r²SCAN run on interfacial Mo in the Rh(111)/Al2O3(0001) coincidence interface (alpha polymorph of Al2O3, Al-terminated), ground-state solute site, one solute per 0.75 nm² of interface, lattice-matched at 3:1 surface cells with a 30° twist, Al2O3 strained by -2.2% and -2.2% (remark: an idealized interface, with no sites tried inside the Al2O3; the host has moments that may be an artifact) finished: shortest Mo-Rh distance from the solute = 2.62 Å, Bader charge of the Mo solute = 1.11 e, Voronoi volume of the Mo solute = 13.3 Å³